Calculated properties

Q: What does transition-state theory on CCSD(T)//PBE0-D3(BJ) give for the gas-phase reaction TiCp2HMe → TiCp2 + CH4 (remark: not checked against measurements; the products need a change of spin)?
A: The log10 of the first-order rate coefficient at the high-pressure limit, in s⁻¹, at 200 °C is 5.0, the log10 of the first-order rate coefficient at the high-pressure limit, in s⁻¹, at 300 °C is 6.3 and the log10 of the first-order rate coefficient at the high-pressure limit, in s⁻¹, at 400 °C is 7.3.

Task: estimate the r²SCAN+rVV10 result for the reaction O-H* + Ru(cymene)(chd) → O-Ru(cymene)(chd·H)* (Ru(cymene)(chd) = (1,3-cyclohexadiene)(p-cymene)ruthenium) at a full inhibitor layer of acetic acid (bound by AcOH + OH* → C2H3O2* + H2O; 3.4 per nm²) on non-crystalline SiO2 with 4.1 surface OH groups per square nanometer (1.45 nm² cell) (remark: not checked against measurements; a spectator ligand has slipped on or left its metal; one patch of a glass that a learned potential made; the slab has a lower form).
Answer: reaction energy to the adsorbed products, relative to the separated reactants 0.94 eV

Q: What does HSE06 give for Ag_Sn in free-standing monolayer SnO (remark: the defect holds the carrier little better than the perfect sheet does; the carrier is lower when delocalised; an unsure charge correction; such values missed their lab check)?
A: The transition level ε(2+/1+) measured from the VBM is -0.61 eV, the transition level ε(2+/1+) measured down from the CBM is 4.60 eV and the CTL (+2/+1) w.r.t. vacuum is -6.71 eV.

Q: What does r²SCAN+rVV10 give for atomic Br adsorbed on fluorinated monoclinic HfO2(-111), with 18.3 F per nm² (coverage 0.76 per nm²) (remark: the surface is metastable, as it has a lower form; a bond of the surface opens)?
A: The shortest bond from adsorbate Br to surface Hf is 3.09 Å.

Task: estimate the PBE0-D3(BJ) result for the gas-phase reaction HfF2 → HfF + F (remark: not checked against measurements; spin-orbit coupling is treated only roughly).
Answer: bond-breaking enthalpy at 298 K 644.5 kJ mol⁻¹ and reaction entropy change at 298 K, 1 bar 117 J/(mol K)

Task: estimate the r²SCAN+rVV10 result for a Hf atom (bonded to 4 N) of gaseous tetrakis(diethylamido)hafnium (Hf(NEt2)4) (isolated molecule).
Answer: length of the shortest hafnium–nitrogen bond 2.04 Å and longest Hf–N bond length 2.05 Å

Task: estimate the DD-PBE0 on HSE06 geometries result for the V_Si–V_N pair in orthorhombic disilicon dinitride oxide [Cmc21, no. 36] (charge +1, spin 1, about C1 symmetry, nucleus: O with 2 Si at 1.61 to 1.65 Å, 6.53 Å from the atom with the most spin).
Answer: ¹⁷O A_iso -7.63 MHz, anisotropic ¹⁷O hyperfine coupling constant b (A∥ = a + 2b) -1.48 MHz, oxygen-17 quadrupole coupling constant (QCC) -5.80 MHz and ∫(ρ↑ − ρ↓) dV over the atom's Voronoi cell 0.016 electrons

Q: What does HSE06 on r²SCAN geometries give for an O atom (bonded to 3 In and 1 Ga; to 2 In and 1 Ga without the defect; 3.84 Å from the defect) at an O vacancy (charge 0; the missing O was bonded to 1 In and 2 Ga; nearest metals Ga at 1.7 Å, Ga at 1.7 Å, In at 2.5 Å, In at 2.9 Å and Ga at 3.2 Å) in a-In-Ga-O (cation ratio In:Ga = 1:1) (remark: such values missed their lab check; a learned potential made the glass)?
A: The oxygen-17 quadrupolar coupling C_Q is -2.22 MHz.

Q: What does PBE0-D3(BJ) give for the gas-phase reaction [CdCl2]2 → 2 CdCl2 (remark: not checked against measurements)?
A: The reaction enthalpy for dissociation at 298 K is 88.6 kJ mol⁻¹ and the reaction entropy change at 298 K, 1 bar is 129 J/(mol K).

Q: What does ωB97M(2) with measured sublimation enthalpies and rev-vdW-DF2's formation energy of the solid give for the reaction Ru(acac)2(CO)2(g) + 4 Al(CH3)2Cl(g) + H2(g) → RuAl2(s) + 2 Al(CH3)Cl2(g) + 2 CH3CCC(CH3)O(g) + 2 CO(g) + 6 CH3(g) + 2 H2O(g) (acac: acetylacetonate) (remark: the same calculation in ωB97M-V missed its lab check)?
A: The ΔH(298 K) of reaction is 14.00 eV.

Q: What does HSE06 (partly with r²SCAN force constants) + T-matrix and Boltzmann transport give for Te on C's site in 4H-SiC [P63mc] (4H polytype, quasi-cubic (k) C site, neutral, 1e20 defects/cm³, averaged over directions) (remark: the same calculation in r2SCAN missed its lab check; from a small supercell, whose images affect the defect strongly)?
A: The LTC at 300 K with a 20 nm boundary MFP is 23.8 W/mK, the LTC at 300 K with a 100 nm boundary MFP is 47.0 W/mK and the LTC at 300 K with a 1000 nm boundary MFP is 72.3 W/mK.

Q: What does ωB97M-V/C-PCM//B3LYP-D4 give for the aqueous cleavage of the Si-O bond of Si(OH)2F-OSi(OH)3 (a cluster model of SiO2) by water (helped by H3PO4) (3 further explicit waters, etchant at 1 mol/L, associative path) (remark: this method missed its lab check; the change with temperature is unreliable)?
A: The log10 of the per-bond transition state theory rate in s⁻¹ at 80 °C in 1 M etchant is 2.9 and the log10 of the per-bond transition state theory rate in s⁻¹ at 160 °C in 1 M etchant is 2.4.

Q: What does transition-state theory on r²SCAN on r²SCAN+rVV10 geometries give for one Ar atom in amorphous HfSiO4 network (remark: not checked against measurements; a learned potential made the glass; uncertain by an order of magnitude or more; a real film may be far more permeable; in some cells the top is approximate, as no saddle converged)?
A: The log10 of the permeability coefficient in mol/(m·s·Pa) at infinite dilution and 25 °C, median over 5 simulation cells is -53.9, the log10 of the permeability coefficient in mol/(m·s·Pa) at infinite dilution and 200 °C, median over 5 simulation cells is -39.3, the log10 of the permeability coefficient in mol/(m·s·Pa) at infinite dilution and 400 °C, median over 5 simulation cells is -31.8 and the log10 of the permeability coefficient in mol/(m·s·Pa) at infinite dilution and 900 °C, median over 5 simulation cells is -24.2.

Q: What does ωB97M-V//PBE0-D3(BJ) give for the gas-phase reaction POCl3 + H2O → POCl2(OH) + HCl (remark: not checked against measurements; the barrier from the reactants' complex may be much higher)?
A: The Δ‡H (one step, 298 K, from separated reactants) is 151.3 kJ mol⁻¹, the Gibbs free energy of activation at 298 K and 1 bar (one step, relative to separated reactants) is 195 kJ mol⁻¹, the Gibbs free energy of activation at 500 K and 1 bar (one step, relative to separated reactants) is 225 kJ mol⁻¹ and the Gibbs free energy of activation at 700 K and 1 bar (one step, relative to separated reactants) is 254 kJ mol⁻¹.

Task: estimate the r2SCAN result for Ti_Hf in triclinic ordered Hf0.5Zr0.5O2 [P-1, no. 2] (an ordered alloy).
Answer: titanium Bader net charge at a total defect charge of 0 2.35 e, titanium Bader net charge at a total defect charge of -1 2.05 e and titanium Bader net charge at a total defect charge of -2 1.76 e

Q: What does scalar-relativistic LDA give for an isolated neutral Rb–Hf atom pair (lowest electronic state found, relative to the separate atoms) (remark: not checked against measurements; lacks spin-orbit coupling, which matters here)?
A: The interaction energy at a separation of 3 Å is -0.495 eV.